the sodium scandium rhodium oxide Na3Sc2RhO6 (space group C2/m, No. 12) was studied in r2SCAN shifted to the HSE06 gap, where its absorption threshold for vertical transitions at α = 1 μm⁻¹ equals 4.14 eV, its theoretical onset energy in excess of the band gap Eg equals 0.16 eV, its absorption threshold for vertical transitions at α = 10 μm⁻¹ equals 4.23 eV, its direct contribution to the absorption coefficient at 589 nm equals 0.00 per μm and its theoretical maximum power conversion efficiency of a 0.5 μm thick solar cell from direct absorption equals 0.0 %.

Sr3Si2B6O16 (space group P-1) was studied in DFT (r2SCAN), where its band gap pressure coefficient equals 81.9 meV/GPa, its theoretical band-gap deformation potential dE_g/d ln V equals -7.55 eV, its theoretical volume deformation potential of the minimum direct band gap equals -7.47 eV and its bulk modulus −V(∂P/∂V) equals 92.1 GPa.

Within r2SCAN+U, the sodium copper cobalt oxide NaCuCoO4 (space group P2/m, No. 10) is found to have a wavelength of the reflectance dip of 420 nm and a reflectance at the dip of 18 %.

Within DFT (r2SCAN), Y3Ni4Ge2Si2 (space group Immm, No. 71) is found to have a volume-normalized absorption cross section of a small nanosphere in water (400–700 nm) of 13 μm²/μm³ and a volume-normalized absorption cross section of a small nanosphere in water (700–1350 nm) of 5.5 μm²/μm³.

Within DFT (r2SCAN), YAg6Sn6 (space group Immm) is found to have an electric field gradient Vzz at Y of 3.18 ×10²¹ V/m² and an EFG asymmetry parameter η at the Y site of 0.05.

Within r2SCAN+rVV10, the nickel vanadium selenide Ni2VSe4 (space group P-42m, No. 111) is found to have an electric field gradient Vzz at Ni of 4.17 ×10²¹ V/m², an EFG asymmetry parameter η at the Ni site of 0.02, a magnitude of e²qQ/h at the Ni site of 16.3 MHz, a maximum nickel nuclear quadrupole resonance (NQR) frequency of 8.16 MHz, an electric field gradient Vzz at V of 1.30 ×10²¹ V/m² and an EFG asymmetry parameter η at the V site of 0.00.

The 121Sb nuclear gamma resonance (NGR) spectrum of Sr4SbAs2 (space group I-42d, No. 122) was studied in r2SCAN+rVV10, where its antimony isomer shift referenced to InSb equals 0.99 mm/s, its nuclear quadrupole coupling constant of antimony equals -2.19 mm/s, its electric field gradient Vzz at Sb equals 4.98 ×10²¹ V/m² and its EFG asymmetry parameter η at the Sb site equals 0.00.

Co3F8·2H2O (space group P-1) was studied in r2SCAN+U, where its magnetisation μ0M equals 0.20 T.